Simulation summary

Crystal; Case; Functional; Remark; Frequency of the soft mode polarized along a [cm^-1]; Frequency of the b-polarised soft phonon [cm^-1]; Frequency of the soft mode polarized along c [cm^-1]; Ratio of the soft-mode dielectric strength to the ionic permittivity along a; Fractional soft-mode contribution to ε_ion along b; Δε_soft/ε_ion along c
Ruddlesden-Popper Sr2TiO4; (001) film at +2% biaxial strain, space group I4/mmm, the ideal Ruddlesden-Popper cell's axes a ≤ b; LDA; "the same calculation in r2SCAN+rVV10 missed its lab check; functionals disagree on whether it's polar; r2SCAN+rVV10 missed a lab check of how strain shifts anatase's soft mode"; 42; 42; 224; 0.98; 0.98; 0.31
perovskite SrTiO3 with 1 Ba for Sr in 4 formula units; (111) film clamped to the lattice of SrRuO3, space group Pm, pseudocubic axes a ≤ b ≤ c; LDA; "the same calculation in r2SCAN+rVV10 missed its lab check; functionals disagree on how polar it is; for one orientation of the dopants; the cell is polar, so this may be a frozen ferroelectric's response; its symmetry isn't settled; r2SCAN+rVV10 missed a lab check of how strain shifts anatase's soft mode; omits the quantum motion that keeps real SrTiO3 non-polar"; 36; 66; 66; 0.98; 0.54; 0.54
cell of 16 MgO formula units in the NaCl structure with 1 Be substituting for Mg; (111) film clamped to the lattice of NbN, space group Cm, pseudocubic axes a ≤ b ≤ c; r²SCAN+rVV10; "this method missed its lab check; r2SCAN+rVV10 missed a lab check of how strain shifts anatase's soft mode"; 365; 322; 322; 0.30; 0.09; 0.09